Simulation summary

BaSnO2 (P4mm), on the lattice of PbSnO2 by SCAN => theoretical energy gap 1.5 eV
Ge3Si3N8 (Pm), +1% uniaxial strain along [001] by DFT (PBEsol) => electron effective mass m* 0.37 m_e
Ba3ZrTi2O9 (Pmm2), at 8 GPa by DFT (PBE) (remark: doubtful) => hole effective mass (harmonic mean over directions) 1.238 m_e
Li2CdSiO4 (C2/m), +2.4% biaxial strain in the (001) plane by DFT (PBEsol) => maximum first-shell bond length around silicon 1.915 Å, (001) out-of-plane strain -1.238 %
Sn6SiO8 (P63mc), +1% uniaxial strain along [0001] by HSE06@PBE => theoretical energy gap 2.6 eV
Ga2AlP2As (P3m1), -1% uniaxial strain along [1-100] by GW (G0W0@PBE) => theoretical energy gap 1.9 eV
Fe2Pt2PdNi (Cm), +1.2% uniaxial strain along [100] by PET-OMat-S (machine-learned potential) => atomic volume 13 Å³/atom
AgCu2In (P3m1) by PW91 => atomic volume 16 Å³/atom
SnSe2O6 (Pa-3) by DFT (PBEsol) => atomic volume 16 Å³/atom
Mo3CrN4 (P-6m2) by optB88-vdW => theoretical energy gap 0.0 eV
ScLuAl2O6 (P-3m1) by r2SCAN meta-GGA => atomic volume 11 Å³/atom
CoCuAl6 (P-6m2) by PET-OMat-S (machine-learned potential) => atomic volume 15 Å³/atom
PdNi3Ge2Si2 (Pm), +1% uniaxial strain along [001] by DFT (PBEsol) => maximum first-shell bond length around silicon 2.827 Å, mean lateral strain ε_lat -0.366 %
Al2PAs (Ima2) by PET-OMAD-S (machine-learned potential) => atomic volume 22 Å³/atom
Ga3Al3P2As4 (P3m1) by HSE06@PBE => theoretical energy gap 1.8 eV
Ba2InTaO6 (barium indium tantalate) (P4/mmm), -1.5% biaxial strain in the (110) plane by HSE06@PBE => theoretical energy gap 2.2 eV
TiFe (Pm-3m), +3.6% biaxial strain in the (001) plane, other dimensions held by DFT (PBE) (remark: without LO-TO splitting) => highest phonon wavenumber at q = 0 (without LO–TO splitting) 211 cm⁻¹
W2MoO6 (P3m1) by GW (G0W0@PBEsol) => theoretical energy gap 1.1 eV
CdMnCl4, nanosheet, +2% uniaxial strain in its plane, at right angles to a shortest lattice vector, other dimensions held by PBE+U => CBM depth below vacuum 3.7 eV
ordered Ta0.5Nb0.5N (P3m1) by DFT (PBE) => heat of formation -0.8 eV/atom
Ca5ZnO6 (P-6m2), +1.5% biaxial strain in the (0001) plane by DFT (PBE) => theoretical smallest valence-to-conduction band gap at the same k-point 2.441 eV
Tl2Y2S3O (Pm), +2% biaxial strain in the (001) plane by HSE06@PBE => theoretical energy gap 2.0 eV
LiAlO2 (P3m1) by GW (G0W0@PBE) => theoretical energy gap 4.2 eV
As (arsenic), nanosheet, -1% biaxial strain in its plane by PBE+D3 (remark: doubtful) => strain energy 1.890 meV per atom
ordered Hf0.5Zr0.5 (P-6m2), +1% biaxial strain in the (0001) plane by DFT (PBEsol) => theoretical energy gap 0.0 eV
TiSeTe, nanosheet by DFT (PBE) => DOS within ~0.2 eV of EF 0.402 states/eV per atom, average in-plane Young's modulus Y2D 49.84 N/m
InGaAlAs3 (P63mc) by PET-OMat-S (machine-learned potential) => minimum optical phonon frequency ω_min at the Γ point (imaginary modes negative) 30.75 cm⁻¹
V4GaTe8 (F-43m) by SevenNet-0 (machine-learned potential) (remark: without LO-TO splitting) => highest phonon wavenumber at q = 0 (without LO–TO splitting) 209 cm⁻¹
MoSeTe (P21/m) by PBE+D3(BJ) => min. Mo–1NN distance 2.497 Å, maximum first-shell bond length around molybdenum 2.822 Å
CdCl2, sheet, +0.8% biaxial strain in its plane by DFT-LDA => CBM depth below vacuum 4.1 eV
ordered SnHf0.5Zr0.5O3 (P4/mmm) by RPBE => heat of formation -2.2 eV/atom
Ni2CoPtAl4 (P4/mmm), on the lattice of Ru2CoPtAl4 by r2SCAN meta-GGA => magnetic moment 0.1 μB per atom